compound; space group; case; method; remark; result
α-cristobalite SiO2(101) slab bearing 4.9 single silanols (≡Si-OH) per square nanometer of surface; -; "band of the bend of OH bonded to Hf (mixed with the torsion of OH bonded to Si; Hf-O stretch of OH bonded to Hf; one mode per cell) at the reacting site after the step Hf-O-H* + HfCl4 → Hf-O-HfCl3* + HCl (earlier: HfCl4 binds at O-H and loses Cl as HCl, then H2O replaces the grafted group's Cl with OH, releasing HCl (three times)), 1.6 nm² surface cell"; r²SCAN+rVV10; the product may have lower forms; portion of the band attributable to the stated motion 58 %
ordered Hf0.5Zr0.5O2; Pc, monoclinic; Fe dopant on a Hf site (FeHf), polar orthorhombic phase, Hf and Zr in alternate (001) planes, charge +2, spin 2, about C1 symmetry, nucleus: O with 1 Fe at 1.79 Å, 1 Zr at 2.53 Å and 1 Hf at 2.78 Å, 1.79 Å from the atom with the most spin; HSE06; "a lower, rearranged state exists; the ground state is unsure"; "isotropic hyperfine interaction with the oxygen-17 nucleus -17.0 MHz; electron–nuclear dipolar coupling constant T for ¹⁷O (A∥ = A_iso + 2T) -23.9 MHz; Voronoi spin population of the atom 0.763 electrons; local s-channel spin population (PAW-sphere projection) 0.013 electrons; site-projected net spin of p character (PAW sphere) 0.636 electrons"
Gd-substituted wurtzite AlN (41.7% cation-site substitution); -; no applied stress, one SQS realization with cell contents Al28Gd20N48, uniformly poled (one domain); r²SCAN+rVV10; not checked against measurements; "elastic constant C11 215 GPa; elastic constant C12 116 GPa; elastic constant C13 118 GPa; elastic constant C33 210 GPa; elastic constant C44 59 GPa"
amorphous Al2O3 film surface with an areal OH density of 7.2/nm²; -; "reaction [C5H7O2]* + HfCl4 → Cl* + [C5H7O2]HfCl3* at a full inhibitor layer of acetylacetone (enol) (bound by Hacac + OH* → C5H7O2* + H2O; 3.6 per nm²), surface cell area 1.11 nm²"; HSE06-D3(BJ)//r²SCAN+rVV10; "not checked against measurements; an unconfirmed saddle; one patch of a glass that a learned potential made; the slab has a lower form"; "apparent activation energy relative to the separated reactants -0.31 eV; reaction barrier from the adsorbed state 1.38 eV"
C; Fd-3m; As on C's site at the intrinsic stacking fault on (111), charge +1; r²SCAN (VASP); -; "Q_Bader(As), site nearest the fault plane 1.6 e; minimum As–C separation for the site nearest the fault plane 1.774 Å; off-site shift Δr(As) at the site closest to the fault 0.01 Å; arsenic Bader net charge away from the fault (bulk-like site) 1.6 e; d_min(As–C) far from the fault 1.767 Å; off-site shift Δr(As) at a site remote from the fault 0.00 Å"
In-Zn-O in the amorphous phase (In:Zn at. ratio 1:1); -; "O atom (bonded to 2 In and 2 Zn; 3.18 Å from the defect) at an O vacancy (charge +2; the missing O was bonded to 1 In and 3 Zn; nearest metals Zn at 1.9 Å, In at 2.1 Å, Zn at 2.2 Å, Zn at 3.1 Å and Zn at 3.2 Å)"; r2SCAN; "not checked against measurements; a learned potential made the glass; without the cell's charged background, about 0.2 eV higher per unit of positive charge; with the core hole its sign may differ"; "ΔEB(O 1s, initial state) with respect to the pristine-film O average 0.26 eV; initial-state ΔBE(O 1s) vs. the same atom without the defect 0.03 eV"
the aqueous cleavage of the B-N bond of B(NH2)(OH)-NHB(NH2)2 (a cluster model of boron nitride) by F⁻; -; 3 further explicit waters, etchant at 1 mol/L, associative path; B3LYP-D4/C-PCM; this method missed its lab check; Gibbs free energy rise ΔG (25 °C, between the two barrier-defining points of ωB97M-V) 103.0 kJ mol⁻¹
In-Zn-O in the amorphous phase (In:Zn at. ratio 1:3); -; "O atom (bonded to 1 In and 3 Zn; 3.08 Å from the defect) at an O vacancy holding two H (charge +2; as one H on metal and a hydroxyl; the missing O was bonded to 1 In and 3 Zn; nearest metals Zn at 1.9 Å, Zn at 1.9 Å, In at 2.4 Å, Zn at 2.5 Å and Zn at 3.0 Å)"; r2SCAN; "not checked against measurements; a learned potential made the glass; without the cell's charged background, about 0.2 eV higher per unit of positive charge; with the core hole its sign may differ"; "ΔEB(O 1s, initial state) with respect to the pristine-film O average 0.39 eV; initial-state ΔBE(O 1s) vs. the same atom without the defect 0.25 eV"
SiH3Cl adsorbed on Ir(111), with a quarter layer of O in fcc hollows (2×2); -; coverage 0.98 per nm², intact; rev-vdW-DF2; "not checked against measurements; at best metastable, as a reacted form is lower in r2SCAN+rVV10"; E_ads (negative for stable adsorption) -0.59 eV
bare W(110); -; "reaction [C5H7O2]* + MoCl5 → Cl* + [C5H7O2]MoCl4* at a full inhibitor layer of acetylacetone (enol) (bound by Hacac → C5H7O2* + ½ H2; 2.7 per nm²), 1.48 nm² cell, gas at 10 Pa"; transition-state theory on optB88-vdW//r²SCAN+rVV10; "not checked against measurements; a lower path may exist; from a constrained structure, not a true saddle; other bonds change too; the product can fall back, so it assumes a further step that takes 1 s; the top may be a constrained point on the way into the layer; with estimated vibrations"; "log10 of the site-normalized net reaction rate in s⁻¹ at 250 °C, with competing channels neglected -0.6; log10 of the site-normalized net reaction rate in s⁻¹ at 400 °C, with competing channels neglected -3.6; log10 of the site-normalized net reaction rate in s⁻¹ at 550 °C, with competing channels neglected -5.5"
SiI* + H* → HI* + Si* step on the Si-terminated (111) facet of CoSi2; -; -; optB88-vdW//rev-vdW-DF2; not checked against measurements; reaction energy with each species adsorbed separately 1.23 eV
Al0.67Sc0.33N (wurtzite), Mg content 2.08% and Ti content 2.08% of cation sites; -; stress-free, Al30Sc16TiMgN48 SQS supercell, one configuration; PBEsol; not checked against measurements; "lattice constant a 3.282 Å; cell length c 4.961 Å"
bare TiN(100); -; "reaction [CH3O]* + Ru(PhEt)(Et-chd) → [CH3O]Ru(PhEt)* + Et-chd (Ru(PhEt)(Et-chd) = (1-ethyl-1,4-cyclohexadiene)(ethylbenzene)ruthenium) at a full inhibitor layer of trimethoxy(propyl)silane (bound by Si(nPr)(OMe)3 → SiC5H13O2* + CH3O*; 1.7 per nm²), less one molecule per cell,, 1.78 nm² cell, gas at 10 Pa"; transition-state theory on rev-vdW-DF2//r²SCAN+rVV10; "not checked against measurements; a spectator ligand has slipped on or left its metal; from a constrained structure, not a true saddle; the separated products may be too high; with estimated vibrations"; "log10 of the site-normalized net reaction rate in s⁻¹ at 150 °C, with competing channels neglected -26.9; log10 of the site-normalized net reaction rate in s⁻¹ at 250 °C, with competing channels neglected -21.8; log10 of the site-normalized net reaction rate in s⁻¹ at 350 °C, with competing channels neglected -18.3"
amorphous Si3N4 with 4.3 NH2 and 4.3 NH per nm²; -; "C atom (in C6MoO6; bonded to O and Mo, and to N of the surface) of reacted Mo(CO)6 (turned into C6H2MoNO6 (with NH2 from the slab, on Si)), coverage 0.86 per nm²"; r²SCAN+rVV10; "one small patch, and a learned potential made the glass; the surface is metastable, as it has a lower form; other products may be lower"; "C–O bond length 1.34 Å; C–Mo bond length 2.19 Å; adsorbate–substrate bond distance d(C–N) 1.32 Å; perpendicular height above the outermost heavy atom of the adsorbate-free substrate 0.0 Å"
reaction MoCp(CO)(NO)* → MoCp(CO)* + NO* on Mo(110); -; -; optB88-vdW//rev-vdW-DF2; "this method puts whole depositions too far uphill; close to its periodic image, so may depend on the cell's size"; reaction energy with each species adsorbed separately 0.59 eV
gas-phase reaction e + Co(CO)2(NO)(N2) → CO⁺ + Co(CO)(NO)(N2) + 2e; -; -; B2GP-PLYP-D3(BJ)//ωB97X-D3(BJ); not checked against measurements; thermochemical threshold Eth(0 K) 15.49 eV
unsupported (01-12) slab of corundum-type α-Ga2O3 (space group R-3c) containing 8 cation layers; -; planes indexed using lattice constants 5.0, 5.0, 13.4 Å, after adsorption of 3 H2O on each face of the 27 Å² cell; r²SCAN on r²SCAN+rVV10 geometries; the same calculation in r2SCAN+rVV10 missed its lab check; "surface energy γ (mean of both faces, relative to the crystal and free H2O at 0 K) -0.62 J m-2; integral adsorption energy per H2O, starting from the uncovered film (negative for exothermic uptake) -1.194 eV"
the first transition state in the aqueous cleavage of the Si-O bond of SiF3-OB(OH)3⁻ (a cluster model of borosilicate glass) by F⁻; -; "3 further explicit waters, etchant at 1 mol/L, associative path; at this point: Si-F forms"; B3LYP-D4/C-PCM; continuum solvation is poor at so high a charge; "internuclear distance of the scissile Si–O bond to the leaving group 1.562 Å; imaginary-mode frequency νi (magnitude) 97 cm-1; length of the forming Si–F bond 2.586 Å; angle θ between the incipient bond and the bond to the leaving group (LG) 84 deg"
SiO2/Si(001) interface; -; Si dangling bond (backed by three Si, a model of the Pb1 centre) with added H near the interface, 0.7 Å on the silicon side of interface no. 2; HSE06; "one site in one model; a lower structure may be missing; this method missed its lab check"; "binding energy referenced to interstitial hydrogen 7.1 Å inside the silicon (positive when bound, Fermi level at the silicon valence band edge) 2.08 eV; E_bind w.r.t. interstitial H lying 7.1 Å into the Si (mid-gap Fermi energy in Si, positive for exothermic binding) 2.64 eV; binding energy EB in the n-type limit (EF at the Si CBM, reference: H interstitial 7.1 Å into the Si, positive means bound) 2.36 eV"
gaseous Rh(PMe3); -; name: (trimethylphosphine)rhodium; PBE0-D3(BJ)//ωB97X-D3(BJ); not checked against measurements; "vertical IE 6.18 eV; adiabatic ionisation potential (AIP) 6.00 eV"
reaction WO2Cl2* + Si* → WO2Cl* + SiCl* on Si-terminated tetragonal WSi2(112); -; -; r²SCAN+rVV10//rev-vdW-DF2; "the same calculation in rev-vdW-DF2 missed its lab check; the surface itself rearranges"; E_act vs. separately adsorbed reactants 0.77 eV
amorphous In-Ga-Zn oxide (In:Ga:Zn = 5:1:6); -; "O atom (bonded to 2 In and 2 Zn; 3.21 Å from the defect) at interstitial H (charge +1; as a hydroxyl; nearest metals Zn at 2.6 Å, In at 2.7 Å, In at 2.7 Å, In at 2.9 Å and Zn at 2.9 Å)"; r2SCAN; "such values missed their lab check; a learned potential made the glass"; "C_Q (e²qQ/h) of ¹⁷O -2.81 MHz; asymmetry ηQ of the quadrupole coupling tensor 0.82"
the reaction HN(CH3)2* → CH3NHCH2* + H* on Ru(0001); -; -; rev-vdW-DF2; -; "dTS(C-H), breaking bond 1.50 Å; imaginary frequency of the transition state (magnitude, rigid slab) 1021 cm-1; net charge on the adsorbate at the saddle point (Bader partitioning) -0.04 e; ZPE difference between transition state and initial state -0.16 eV"
porous organosilicate glass (SiCOH) with a CH3:Si ratio of 2:3 (Si27C18O45H54 model); -; reaction Si-O + H2O → Si-OH + H-O of one molecule with one Si-O bond, one typical bond, r = 1.62 Å, θ(Si–O–Si) = 141°, nearest neighbors of attacked Si: 3 O and 1 C, of leaving O: 2 Si; r²SCAN+rVV10; "not checked against measurements; the glass is a bond-switching model"; energy of the pre-reaction complex relative to the gas-phase molecule and the bare glass -0.38 eV